Simulation summary

We ran DFT (PBEsol) on the point defect Mn_Mo in TiTaMoRh (space group F-43m, #216) (1 out of 8) and found that its substitution energy is 0.32 eV.
We ran HSE06+D3 on a sheet of ScSb5Se3Te6 (space group Cm) (1 layer) (remark: doubtful) and found that its electron affinity is 4.21 eV.
When the (100) facet of Sr4Sb2O (space group I4mm, #107) (4.9 Å thick film) is calculated with HSE06 hybrid DFT, the ionization potential is 2.75 eV.
When the point defect Sr_Na in ordered Cs0.5Rb0.5NaSe (space group P4mm, #99) (1 out of 8) is calculated with r2SCAN meta-GGA, the substitution energy is 0.47 eV.
When In3Al3PSb5 (space group P3m1) is calculated with r²SCAN0, the calculated widest gap near the Fermi level is 1.155 eV and the calculated gap between filled and empty levels is 1.155 eV.
When the (11-20) facet of Ti2GeN (space group R-3m, #166) (4.5 Å thick film) is calculated with DFT (PBEsol), the density of states within about 0.2 eV of the Fermi level is 0.778 states/eV per atom.
We ran HSE06 hybrid DFT on Cs3Ag2I (space group C2/c, #15) (remark: doubtful) and found that its hole mass (harmonic mean over directions) is 0.916 m_e.
When Ba5Ca (space group Amm2, #38) is calculated with HSE06 hybrid DFT (remark: doubtful: it includes the strain energy of another functional's geometry), the energy of formation is 0.03 eV per atom.
When the (100) surface of CdGeO3 perovskite (space group Pnma) (10.6 Å film) is calculated with HSE06 hybrid DFT, the electron affinity is 4.10 eV.
We ran SCAN+rVV10 on the (001) facet of monoclinic zinc diarsenide (11.7 Å thick film) (remark: doubtful: it includes the strain energy of another functional's geometry) and found that its surface energy is 0.75 J/m².
When the point defect Sn_Sb in Rb3Na2AuSb2 (space group R-3m, #166) (1 out of 8) is calculated with DFT (PBEsol) (remark: doubtful), the net spin moment of the cell is 0.499 μB and the largest spin moment on one atom is 0.088 μB.
When wolframite-type FeVO4 (space group P2/c) is calculated with TASK (remark: not the ground state), the calculated band gap is 1.28 eV. Measurements on FeVO4 (P-1) find an optical gap of 2.1 eV.
When the point defect Cr_Fe in PdFeCl4 (space group I-4, #82) (1 out of 4) is calculated with PET-OMat-S (machine-learned potential), the substitution energy is -0.21 eV.
When the point defect Zn_Al in ordered In0.375Ga0.375Al0.25P (space group P222, #16) (1 out of 4) is calculated with HSE06 hybrid DFT, the calculated widest gap near the Fermi level is 1.986 eV and the calculated gap between filled and empty levels is 0.000 eV.
We ran HSE06 hybrid DFT on the (010) facet of Y6Bi5Te (space group C2/m, #12) (13.2 Å thick film) and found that its calculated band gap is 0.00 eV.
We ran HSE06 hybrid DFT on ordered Cu2Si0.5Ge0.5Se3 (space group Cm, #8) and found that its energy of formation is -0.39 eV per atom.
When a freestanding sheet of PtTe2 (platinum ditelluride) (space group P6_3mc, #186) (4-layer) is calculated with rVV10, the density of states within about 0.2 eV of the Fermi level is 0.354 states/eV per atom.
When the (11-20) facet of MgZnIn (space group P-6m2, #187) (11.6 Å thick film) is calculated with HSE06 hybrid DFT, the work function is 4.11 eV.
We ran HSE06+D3(BJ) on the point defect In_i× in ordered In0.5Ga0.5S0.5Se0.5 (space group C2/m, #12) (24-atom simulation cell, with respect to the elemental phases) (remark: doubtful: it includes the strain energy of another functional's geometry) and found that its defect formation energy is 2.09 eV.
We ran HSE06 hybrid DFT on the (100) facet of SnGe2 (space group I-4m2, #119) (H-terminated 4.2 Å slab) and found that its electron affinity is 3.38 eV.
We ran revPBE0 on the point defect Te_S (site 3 of 5) in ordered HfSnS2.5Se1.5 (space group Pm, #6) (dopant: Te, 10%) and found that its calculated widest gap near the Fermi level is 1.558 eV and its calculated gap between filled and empty levels is 1.558 eV.
When the (100) facet of YSc2N3 (space group P2_1/m, #11) (16.9 Å thick film) is calculated with HSE06 hybrid DFT, the calculated smallest direct gap is 0.989 eV.
We ran v2-sregTM on the (100) surface of PdIn2 (space group I4/mcm) (6.5 Å film) (remark: doubtful) and found that its density of states within about 0.2 eV of the Fermi level is 0.541 states/eV per atom.
When the point defect Mg_Na (next to 8 Na) in ordered Na0.625Li0.375 (space group Im-3m, #229) (1 out of 20) is calculated with OFR2 (remark: doubtful: the cell isn't fully relaxed), the substitution energy is 0.30 eV.